- Ir (space group Fm-3m), cleavage through a sheet of interstitial H in the (111) plane, 5.21 H per nm² or 1 per 3 primitive cells of the plane, neutral cell, cut between atomic planes 2.22 Å apart: RPBE on rescaled r2SCAN geometries change in relaxed cleavage energy per hydrogen atom (energy of segregation from the crystal to the cleaved surface, negative means embrittlement) -1.48 eV, relative shift of the relaxed separation work from the pure-crystal value -29.0 %
- Si<sub>3</sub>N<sub>4</sub> (space group P6<sub>3</sub>/m), cleavage through a sheet of interstitial H in the (10-10) plane, β-Si3N4-type structure, 9.06 H per nm² or 2 per primitive cell of the plane, neutral cell, cut between atomic planes 1.24 Å apart, with Si outermost on both sides: r²SCAN (remark: not checked against measurements; may depend on the slab's thickness) change in relaxed cleavage energy per hydrogen atom (energy of segregation from the crystal to the cleaved surface, negative means embrittlement) -1.77 eV, relative shift of the relaxed separation work from the pure-crystal value -52.2 %, relaxed work of separation W<sub>sep</sub> (both surfaces combined) 2.35 J/m^2